HZO (HfZrO4) (Pc, No. 7), Al_Hf-W_Hf, polar orthorhombic phase, Hf and Zr in alternate (001) planes, charge -2, spin 3/2, about C1 symmetry, nucleus: Zr with 7 O at 2.05 to 2.29 Å, 3.42 Å from the atom with the most spin
functional: DD-PBE0 on HSE06 geometries
remark: hardly checked against measurements for such a metal; the isotropic part is numerically unsure by about 3 MHz; the isotropic part lacks core polarization
a_iso(⁹¹Zr): -3.86 MHz

zinc-blende gallium arsenide, Zr_Ga center, charge 0, spin 1/2, about D2 symmetry, nucleus: Ga with 4 As at 2.44 to 2.45 Å, 8.04 Å from the atom with the most spin, mean of 4 alike
functional: r²SCAN on HSE06 geometries
remark: another electronic state than HSE06's
spin density integrated over the atom's Voronoi cell: 0.002 electrons

amorphous-phase In2O3, In atom (neighbours O at 2.06, 2.10, 2.16, 2.16 and 2.31 Å; nearest metal In at 3.13 Å; 2.87 Å from the defect) at interstitial H (charge +1; as a hydroxyl; nearest metals In at 2.6 Å, In at 2.7 Å, In at 2.8 Å, In at 2.9 Å and In at 2.9 Å)
functional: HSE06 ΔSCF on r²SCAN geometries
remark: not checked against measurements; a learned potential made the glass; without the cell's charged background, about 0.2 eV higher per unit of positive charge
In 3d XPS binding energy shift vs. the mean over In atoms in the defect-free film: 0.27 eV

an antiparallel bilayer of CdI2-type ZnBr2 on SnSe2 midway between AbC AcB and AbC BaC stacking, sites lettered from the bottom, anions in capitals, strained to a common lattice
functional: DFT (LDA)
remark: not checked against measurements
energy difference relative to the AbC AcB stacking configuration: 15.53 meV per unit cell
interlayer spacing d (between the facing atomic planes): 3.188 angstrom
electrostatic potential difference (vacuum above minus vacuum below): 127.5 mV

amorphous In-Ga-Zn-O (In:Ga:Zn = 1:4:1), Ga atom (bonded to 4 O; 3.60 Å from the defect) at interstitial H (charge +1; as a hydroxyl; nearest metals Ga at 2.3 Å, In at 2.5 Å, In at 2.5 Å, Ga at 2.6 Å and Ga at 2.8 Å)
functional: DFT-r2SCAN
remark: such values missed their lab check; a learned potential made the glass
⁷¹Ga quadrupolar coupling constant C_Q: 11.8 MHz
asymmetry parameter η of the electric field gradient tensor: 0.77

4H-SiC(000-1), with one H on each top C atom, etch step (*Si)3CH + CH3(g) → (*Si)3C• + CH4(g) (CH3• taking H), 0.98 nm² cell
functional: HSE06-D3(BJ)//r²SCAN+rVV10
remark: on the hexagonally stacked one of this polytype's two terraces
calculated E_gap (thin slab, incl. surface states, before reaction): 3.52 eV
slab HOMO energy vs. vacuum before the reaction step: -4.45 eV
pre-reaction lowest unoccupied energy level of the slab with respect to vacuum: -0.93 eV
calculated transition-state bandgap of the thin slab with surface states: 2.24 eV
calculated thin-slab E_gap incl. surface states after reaction and desorption of any volatile product: 1.85 eV
highest occupied energy level of the slab relative to vacuum after the reaction step and removal of any gaseous product: -4.57 eV

solid Mg(C7H19Si2)2(C4H10O) (C7H19Si2 has SMILES C[Si](C)(C)[CH-][Si](C)(C)C, C4H10O has SMILES CCOCC), molecular crystal, space group C2221, 2 formula units per primitive cell
functional: rev-vdW-DF2
average magnesium–oxygen bond length: 2.054 angstrom
average magnesium–carbon bond length: 2.147 angstrom
min. intermol. H-H dist.: 2.21 angstrom
shortest intermolecular Si···H distance: 3.34 angstrom
shortest intermolecular C···H distance: 3.00 angstrom

gaseous MoOCp(CO)(NO)
functional: PW6B95-D3(BJ)//ωB97X-D3(BJ)
relative energy of the triplet state (singlet taken as zero): 31.5 kJ mol⁻¹

bare Rh(111), surface Rh atom (bonded to 9 Rh, and to 2 C of the adsorbate; 0.2 Å above the adsorbate-free surface's top heavy atom) beside intact adsorbed RuCp2, coverage 1.01 per nm²
functional: RPBE ΔSCF on r²SCAN+rVV10 geometries
remark: its lab check passed, but had no case like this; partly dissociated, with a bond stretched by over 18%; at best metastable, as a reacted form is lower
Rh 3d5/2 core-level binding energy (CLBE, Fermi-level reference, aligned to one measured peak): 307.13 eV
Rh 3d5/2 chemical shift referenced to the substrate's own Rh 3d5/2 line: -0.09 eV

monoclinic hafnium oxide (P2_1/c, No. 14), Ca_Hf-F_i, net spin 1 μB at charge -2 and 0 μB at charge -3, in a metastable form at charge -3
functional: HISS
remark: one charge is never the lowest (negative U); such values missed their lab check
PL band width W(0 K) for electron capture by the -2 state: 0.68 eV

gaseous ZnEtF, name: ethylfluorozinc
functional: binary-encounter-Bethe (BEB) theory on G0W0 levels//ωB97X-D3(BJ)
remark: this method missed its lab check
peak total electron-impact ionisation cross-section: 9.88 Å²

the reaction Al(CH3CH(CH2)CH3)(dmap)* → Al(CH3CH(CH2)CH3)* + dmap* on Al/Cu-terminated η2-CuAl(001) (axes b < c < a), dmap: 1-dimethylamino-2-propoxide
functional: optB88-vdW//rev-vdW-DF2
remark: this method puts whole depositions too far uphill
reaction energy with each species adsorbed separately: 0.44 eV